| Crystal | Symmetry | Method | Result | measured |
|---|---|---|---|---|
| AgLaTe2 | P2_1/c | r²SCAN | mass density 6.84 g/cm^3; ΔE vs. competing phases -10 meV per atom; cohesive energy 4.07 eV/atom | - |
| SnGeSe2 | Pmc2_1 | r2SCAN+rVV10 | mass density 5.73 g/cm^3; ΔE vs. competing phases 21 meV per atom; cohesive energy 3.57 eV/atom | - |
| copper antimony ditelluride | Pnma | r2SCAN+rVV10 | mass density 6.40 g/cm^3; ΔE vs. competing phases 22 meV per atom; cohesive energy 3.07 eV/atom | - |
| Al2TeO6 | P42/mnm | r²SCAN | mass density 5.32 g/cm^3; ΔE vs. competing phases -128 meV per atom; cohesive energy 5.32 eV/atom | - |
| PrNHCl | P63mc | rev-vdW-DF2 | mass density 4.46 g/cm^3; ΔE vs. competing phases -20 meV per atom | - |
| CaMgAsO5H | P2_12_12_1 | r²SCAN | mass density 3.71 g/cm^3; ΔE vs. competing phases -18 meV per atom; cohesive energy 4.88 eV/atom | density 3.74 g/cm³ (adelite) |
| BiTlO3 | R3c | r²SCAN | mass density 9.84 g/cm^3; ΔE vs. competing phases 29 meV per atom; cohesive energy 3.58 eV/atom | - |
| CuTb2KTe4 | Cmcm | r²SCAN | mass density 6.12 g/cm^3; ΔE vs. competing phases 5 meV per atom | - |
| Ti8ON3 | P2/m | r²SCAN | mass density 4.99 g/cm^3; ΔE vs. competing phases 8 meV per atom; cohesive energy 6.14 eV/atom; electronic density of states at the Fermi level N(E_F) 0.38 per eV per atom | - |
| Mn4YLaSi4 | P4/mmm | r²SCAN | mass density 5.26 g/cm^3; ΔE vs. competing phases 4 meV per atom; cohesive energy 4.59 eV/atom; electronic density of states at the Fermi level N(E_F) 0.53 per eV per atom | - |
| PbNiF6 | R-3 | r²SCAN | mass density 5.90 g/cm^3; ΔE vs. competing phases -30 meV per atom; cohesive energy 3.76 eV/atom | - |
| ZnFe2 | I4/mmm | r2SCAN+rVV10 | mass density 8.03 g/cm^3; ΔE vs. competing phases 59 meV per atom; cohesive energy 3.80 eV/atom; electronic density of states at the Fermi level N(E_F) 0.60 per eV per atom | - |
| Li8GeO6 | P63cm | r²SCAN | mass density 2.69 g/cm^3; ΔE vs. competing phases 4 meV per atom; cohesive energy 4.31 eV/atom | - |
| CuWTi | P4/nmm | r²SCAN | mass density 11.21 g/cm^3; ΔE vs. competing phases -8 meV per atom; cohesive energy 5.64 eV/atom; electronic density of states at the Fermi level N(E_F) 0.51 per eV per atom | - |
| Pt2Ba3 | R-3 | r²SCAN | mass density 7.85 g/cm^3; ΔE vs. competing phases 20 meV per atom; cohesive energy 4.27 eV/atom; electronic density of states at the Fermi level N(E_F) 0.48 per eV per atom | - |
| NiEr2S | Cmcm | r²SCAN | mass density 8.88 g/cm^3; ΔE vs. competing phases 9 meV per atom; electronic density of states at the Fermi level N(E_F) 0.62 per eV per atom | - |
| polar Dion–Jacobson phase Nb2NdCsO7 | - | r²SCAN | mass density 5.66 g/cm^3; ΔE vs. competing phases 13 meV per atom | - |
| Nb4SiC3 | P63/mmc | r²SCAN | mass density 7.19 g/cm^3; ΔE vs. competing phases 57 meV per atom; cohesive energy 7.27 eV/atom; electronic density of states at the Fermi level N(E_F) 0.45 per eV per atom | - |
| CsKB2H8 | R-3m | r²SCAN | mass density 1.99 g/cm^3; ΔE vs. competing phases 2 meV per atom; cohesive energy 3.17 eV/atom | - |
| Ga2Li3 | R-3m | r²SCAN | mass density 3.57 g/cm^3; ΔE vs. competing phases -3 meV per atom; cohesive energy 2.44 eV/atom; electronic density of states at the Fermi level N(E_F) 0.18 per eV per atom | - |
| YScO2 | R-3m | r²SCAN | mass density 4.12 g/cm^3; ΔE vs. competing phases 68 meV per atom; cohesive energy 6.62 eV/atom | - |
| GaPdLi2 | F-43m | r²SCAN | mass density 5.70 g/cm^3; ΔE vs. competing phases -22 meV per atom; cohesive energy 3.06 eV/atom; electronic density of states at the Fermi level N(E_F) 0.34 per eV per atom | - |
| wurtzite-stannite SnHgAg2Se4 | - | r2SCAN+rVV10 | mass density 6.40 g/cm^3; ΔE vs. competing phases 14 meV per atom; cohesive energy 2.93 eV/atom; electronic density of states at the Fermi level N(E_F) 0.00 per eV per atom | density 6.523 g/cm³ (orthorhombic, calculated from X-ray data) |
| double perovskite TiNiLa2O6 | - | r2SCAN+U | mass density 6.55 g/cm^3; ΔE vs. competing phases -28 meV per atom | - |
| aluminium nitride | - | r²SCAN | mass density 3.28 g/cm^3; ΔE vs. competing phases -1634 meV per atom; cohesive energy 5.83 eV/atom | density 3.26 g/cm³ (2H), cohesive energy 5.81 eV per atom (wurtzite) |
| PtNiLa2O6 | P2_1/c | r²SCAN | mass density 8.38 g/cm^3; ΔE vs. competing phases -18 meV per atom; cohesive energy 5.91 eV/atom | - |
| ZnNi4La2Si3 | P-4m2 | r²SCAN | mass density 6.76 g/cm^3; ΔE vs. competing phases 6 meV per atom; cohesive energy 4.87 eV/atom; electronic density of states at the Fermi level N(E_F) 0.55 per eV per atom | - |
| CZSiS | Pmn2_1 | r²SCAN | mass density 4.04 g/cm^3; ΔE vs. competing phases -15 meV per atom; cohesive energy 3.90 eV/atom | density 3.94 g/cm³ (orthorhombic wurtz-stannite, observed) |
| CoZrP | Pnma | r2SCAN+rVV10 | mass density 7.32 g/cm^3; ΔE vs. competing phases -75 meV per atom; cohesive energy 6.01 eV/atom; electronic density of states at the Fermi level N(E_F) 0.14 per eV per atom | - |
| Rh7Ge | Cmmm | r²SCAN | mass density 11.95 g/cm^3; ΔE vs. competing phases 71 meV per atom; cohesive energy 5.35 eV/atom; electronic density of states at the Fermi level N(E_F) 1.18 per eV per atom | - |
| Zr3Sc | Pm-3m | PBEsol | mass density 5.94 g/cm^3; ΔE vs. competing phases 50 meV per atom; electronic density of states at the Fermi level N(E_F) 1.42 per eV per atom | - |
| beta-sodium vanadium trioxide | Pnma | r²SCAN | mass density 2.96 g/cm^3; ΔE vs. competing phases 10 meV per atom; cohesive energy 5.35 eV/atom | density 2.877 g/cm³ (β, metamunirite, synthetic, specific gravity) |